We ran GGA-PBE on AlGaP2 [I-42d, no. 122] and found that its D_calc is 3.15 g/cm^3, its ΔE vs. competing phases is 3 meV/atom and its cohesive energy (E_coh) is 3.78 eV per atom.
When AuCsF2 [I4/mcm, no. 140] is calculated with r²SCAN, the D_calc is 6.57 g/cm^3 and the cohesive energy (E_coh) is 3.31 eV per atom.
We ran GGA-PBEsol on Co3Nb3N [Fd-3m, no. 227] and found that its D_calc is 9.06 g/cm^3 and its Fermi-level density of states is 1.08 per eV per atom.
We ran optB86b-vdW on demicheleite-(Br) (BiSBr) and found that its D_calc is 6.51 g/cm^3 and its ΔE vs. competing phases is -34 meV/atom. Experiment gives it a density of 6.83 g/cm³ (298 K, X-ray).
We ran GGA-PBEsol on AgHCl3 [Pnma, no. 62] and found that its D_calc is 3.39 g/cm^3 and its Fermi-level density of states is 0.42 per eV per atom.
We ran r²SCAN on CoMnGe [P4/nmm, no. 129] and found that its D_calc is 7.53 g/cm^3, its ΔE vs. competing phases is 45 meV/atom, its cohesive energy (E_coh) is 4.14 eV per atom and its Fermi-level density of states is 0.47 per eV per atom.
We ran r²SCAN on KSbP2O8 [C2/m, no. 12] and found that its D_calc is 3.38 g/cm^3 and its cohesive energy (E_coh) is 4.89 eV per atom.
We ran GGA-PBE on PbSeO3 [Pnma] and found that its D_calc is 6.43 g/cm^3, its ΔE vs. competing phases is 9 meV/atom and its cohesive energy (E_coh) is 4.00 eV per atom. Experiment gives PbSeO3 (monoclinic, P21/m) a density of 7 g/cm³ (298 K).
When Mn2YRaO5 [P4/mmm, no. 123] is calculated with r²SCAN, the D_calc is 7.08 g/cm^3, the ΔE vs. competing phases is -38 meV/atom, the cohesive energy (E_coh) is 5.68 eV per atom and the Fermi-level density of states is 0.09 per eV per atom.
When ULuO4 [I41/amd, no. 141] is calculated with r²SCAN, the D_calc is 10.66 g/cm^3, the ΔE vs. competing phases is 37 meV/atom and the cohesive energy (E_coh) is 7.26 eV per atom.
When DyPtP [P-6m2] is calculated with GGA-PBE, the D_calc is 11.23 g/cm^3, the ΔE vs. competing phases is -82 meV/atom and the Fermi-level density of states is 0.39 per eV per atom.
When PdTeBr [C2/m] is calculated with r²SCAN+rVV10, the D_calc is 5.95 g/cm^3 and the cohesive energy (E_coh) is 3.16 eV per atom.